First-principles data

formula; space group; case; method; energy difference ΔE with respect to the unstrained lattice [meV per atom]; average in-plane stress (σxx + σyy)/2 (tensile > 0) [GPa]
trigonal AlBPSb; P3m1, No. 156; +1% (0001) biaxial strain; PBEsol; 2.567; 2.119